crystal & symmetry & case & method & remark & volume [Å³/atom] \\
\hline
HfTiVInC & Pmmm & - & r2SCAN & - & 15.6 \\
orthorhombic Hf$_{2}$VCN$_{2}$ & Imm2, No. 44 & - & r2SCAN & not the ground state; doubtful & 11.0 \\
triclinic SiGe$_{3}$N$_{4}$O$_{2}$ & P1, No. 1 & - & r2SCAN & - & 13.3 \\
monoclinic yttrium scandium carbide (Y$_{4}$Sc$_{2}$C$_{3}$) & C2/m, No. 12 & - & r2SCAN & - & 21.4 \\
MgZnSSe & Pmm2 & at 0.5 GPa & PBEsol & - & 22.3 \\
MgCdHgSe3 & Cm & - & PET-MAD-S 1.6+D3(BJ) (machine-learned potential) & - & 27.8 \\
In4AlPSb4 & R3m & - & SOGGA & - & 31.3 \\
tetragonal barium scandium oxide (Ba$_{2}$Sc$_{2}$O$_{5}$) & P4/mmm, No. 123 & at 6 GPa & PBEsol & - & 14.6 \\
monoclinic calcium gold oxide (CaAuO$_{2}$) & C2/m, No. 12 & - & r2SCAN & - & 14.1 \\
cubic zinc silicide (Zn$_{2}$Si) & Fm$\bar{3}$m, No. 225 & +1% biaxial strain in the (001) plane & r²SCAN+D4 & - & 16.5 \\
tetragonal gadolinium oxide bromide & P4/nmm, No. 129 & - & r2SCAN & - & 22.1 \\
rhombohedral ordered Si$_{0.3}$Ge$_{0.7}$ & R3m, No. 160 & -1% biaxial strain in the (0001) plane & HSE06 & - & 21.7 \\